Simulation summary

Formula	Symmetry	Case	Functional	Remark	Result
ScHfN	P3m1	(11-20) surface, 8.0 Å film	r2SCAN	-	average distance from each atom to its closest neighbor 2.117 Å; film thickness (nucleus to nucleus) 6.524 Å; minimum distance between any two atoms 2.005 Å
cubic Cl6 Fr2 Na1 Tl1	Fm3̄m	-	r2SCANh	-	calculated E_LUMO − E_HOMO 3.075 eV
tetragonal Au2 Sc1 Y2	P4/mbm	neutral interstitial O (Oᵢ), 30-atom cell, μi = μi(pure element)	r2SCAN	-	formation energy -6.3 eV
monoclinic Cd3 Hg5 Se8	Pm	Bi replacing Cd (Bi_{Cd}) (site 1 of 3), 1 of 6 replaced	LDA	-	calculated E_LUMO − E_HOMO 0.000 eV
tetragonal Br6 Se1 Tl2(101) surface	I4/m	17.7 Å thick film	GAM	-	ionization potential (IP) 6.4 eV
Y4IrAg3	P4/mmm	-	PET-OMat-S (machine-learned potential)	without LO-TO splitting	ω_max(Γ) 174 cm-1
tetragonal Cu1 Ge4 Pt3 Y2	P4̄m2	-	HSE06	-	density of states within about 0.4 eV of the Fermi energy 0.333 states/eV per atom
orthorhombic Ge1 Si3 Ta2	Amm2	-	PET-OMat-S (machine-learned potential)	-	isotropic shear modulus μ (Hill approximation) 112.7 GPa; Young's modulus E in the Hill approximation 275.6 GPa; maximum zone-centre phonon frequency ω_max of the modelled cell 327.7 cm-1; enthalpy of mixing ΔH_mix from the I4/mmm end members TaGe₂ and TaSi₂ 14.24 meV atom⁻¹; Poisson's ratio from the Hill-averaged bulk and shear moduli 0.223; vL (polycrystal) 5.779 km s⁻¹
MoWPt6Cu4	I4/mmm	-	r2SCAN	-	calculated bandgap energy 0.0 eV
rhombohedral As1 F6 Tl1(112̄0) surface	R3̄	7.6 Å thick film	r2SCAN	-	surface formation energy 0.1 J/m2
cubic La1 Mg1 Rh4	F4̄3m	neutral missing La atom (V_{La}), 24-atom cell, μi = μi(pure element)	PBEsol	-	formation energy 4.2 eV
tetragonal Ge2 Mn1 Zr1(100) surface	P4/nmm	11.2 Å thick film	PET-OMat-S (machine-learned potential)	-	surface formation energy 1.7 J/m2